Simulation summary

Sc2IrPdGa4 (Amm2), 193Ir Mössbauer spectrum | r²SCAN | QS(Ir) 1.84 mm/s | iridium electric field gradient (Vzz) 11.9 ×10²¹ V/m² | ηQ(Ir) 0.13
TaVIrPt (Pmmm) | r²SCAN | iridium electric field gradient (Vzz) -7.77 ×10²¹ V/m² | ηQ(Ir) 0.04 | unsigned quadrupole coupling constant (QCC) of Ir 153 MHz | frequency of the uppermost Ir NQR line 76.7 MHz
intermetallic La₈RhIrPt₂ (P2/m) | r²SCAN | platinum electric field gradient (Vzz) -35.6 ×10²¹ V/m² | ηQ(Pt) 0.62
Lu₄Ir₇Ge₆ (lutetium iridium germanide) (Im-3m) | r²SCAN | unsigned quadrupole coupling constant (QCC) of Ge 0.423 MHz | frequency of the uppermost Ge NQR line 0.071 MHz
BaTiSi3O9 (P-6c2), neutral Si vacancy, Si-rich | r²SCAN | formation energy E_f 12.19 eV
CaAl₂O(BO₃)₂ (R-3c), O-site vacancy (V_O), 6a position with (x, y, z) = (0, 0, 0.25) | r2SCAN with HSE06 band edges (remark: further charges may be stable) | ZPL energy for electron capture by the +2 charge state 3.30 eV | relaxation energy for electron capture in charge state +2 2.58 eV
Ba₃CoSn₂O₉ (barium cobalt tin oxide) (P-3m1) | r2SCAN with spin–orbit coupling | orbital moment μL of Co for spins parallel to [0.50 1 −0.63] 0.058 Bohr magnetons
intermetallic Pd₃AuZn₈ (C2/m), 197Au Mössbauer spectrum | r²SCAN | QS(Au) -1.80 mm/s | gold electric field gradient (Vzz) -16.9 ×10²¹ V/m² | ηQ(Au) 0.01
SrIrPdSi₂ (strontium iridium palladium silicide) (I-4m2) | r²SCAN | iridium electric field gradient (Vzz) -11.7 ×10²¹ V/m² | ηQ(Ir) 0.00
MnSO₄·H₂O (C2/c) | r2SCAN+U | single-axis rms displacement u_rms (Mn, 0 K) 0.048 Å | single-axis rms displacement u_rms (H, 0 K) 0.138 Å | single-axis rms displacement u_rms (S, 0 K) 0.044 Å | single-axis rms displacement u_rms (O, 0 K) 0.067 Å
CrB-type YCo | r2SCAN with spin–orbit coupling | magnetocrystalline anisotropy constant 0.014 MJ/m³ | anisotropy energy E_ani 0.0036 meV per magnetic atom
Eu(OH)I (C2/m) | r2SCAN with spin–orbit coupling | magnetocrystalline anisotropy constant 0.050 MJ/m³ | anisotropy energy E_ani 0.029 meV per magnetic atom
SnGe2Se3 (P3m1) | r2SCAN+rVV10 | rms thermal displacement of Sn atoms parallel to c at 298 K 0.117 Å | u_rms,⊥c(Sn, 298 K) 0.106 Å | rms thermal displacement of Ge atoms parallel to c at 298 K 0.109 Å | u_rms,⊥c(Ge, 298 K) 0.119 Å | rms thermal displacement of Se atoms parallel to c at 298 K 0.111 Å | u_rms,⊥c(Se, 298 K) 0.097 Å
CrIrP (Pnma) | r²SCAN | unsigned quadrupole coupling constant (QCC) of Ir 186 MHz | frequency of the uppermost Ir NQR line 104 MHz
Ag₂Ti₄O₉ (silver titanium oxide) (C2/m), O-site vacancy (V_O), crystallographic site 4i, (x, y, z) = (0.48, 0, 0.14) | DD-RSH-CAM | (0/−) CTL below the CBM 1.20 eV
Ca3Ga2Ge3O12 (Ia-3d), at 300 K | r²SCAN | phononic part of the thermal conductivity 7.5 W/m·K | monoisotopic lattice thermal conductivity 7.5 W/m·K | lattice contribution to the thermal conductivity with 100 nm grains 4.4 W/m·K | lattice heat diffusivity 2.8 mm²/s | volumetric specific heat at constant volume 2.68 MJ/(m³ K) | heat-capacity-weighted anharmonic linewidth-to-frequency ratio in percent 1.4
melt-quenched amorphous O-Hf-Si (16.7 at.% Hf and 16.7 at.% Si, balance O), Ag interstitial (Agᵢ), site-averaged | HSE (remark: this method failed its lab check; a learned potential made the glass) | (+/0) CTL above the VBM 4.71 eV | (+/0) CTL below the CBM 1.23 eV | (0/−) CTL above the VBM 4.25 eV | (0/−) CTL below the CBM 1.69 eV | (+/−) CTL above the VBM 4.48 eV | (+/−) CTL below the CBM 1.46 eV
Fe₆ZnInN₂ (iron zinc indium nitride) (R-3m) | r2SCAN with spin–orbit coupling | m_orb(In) for M ∥ c -0.005 Bohr magnetons
C₁₂H₁₀Br₄Hg₂N₄ (P-1), holes | HSE06 with spin–orbit coupling | (PF/τ)_max (300 K) 6.6 ×10¹⁰ W/(m K² s) | (PF/τ)_max (600 K) 11 ×10¹⁰ W/(m K² s) | (PF/τ)_max (900 K) 13 ×10¹⁰ W/(m K² s)
rhombohedral LaAlO₃ (R-3c), Hf-N pair (Hf_Al–N_O) | HSE (remark: Hf_Al–N_O(+5) is lower with its parts further apart; Hf_Al–N_O(+5) may not be converged; Hf_Al–N_O(+4) has rearranged away from the named sites; Hf_Al–N_O(+4) may not be converged) | (5+/4+) CTL above the VBM 0.24 eV | (5+/4+) CTL below the CBM 5.23 eV
CaLaRhPt (Amm2) | r²SCAN | unsigned quadrupole coupling constant (QCC) of La 13.9 MHz | frequency of the uppermost La NQR line 2.80 MHz | platinum electric field gradient (Vzz) -17.3 ×10²¹ V/m² | ηQ(Pt) 0.96
intermetallic Ba₆RhAu₂In (R3) | r²SCAN | Drude plasma frequency 1.13 eV | Fermi velocity vF (rms) 2.07 ×10⁵ m/s | product of electrical resistivity ρ and carrier mean free path λ 87.1 ×10⁻¹⁶ Ω m² | lowest free-carrier plasma energy 0.95 eV | highest plasma frequency ωp in any direction 1.41 eV | best-axis ρλ 59.4 ×10⁻¹⁶ Ω m²
Rb₂AuNpO₆ (rubidium gold neptunium oxide) (I4/mmm) | r²SCAN | unsigned quadrupole coupling constant (QCC) of Au 86.6 MHz | frequency of the uppermost Au NQR line 43.3 MHz
cubic FeV₂O₄ | HSE | a 8.454 Å; vs observed: a = 8.455 Å (spinel)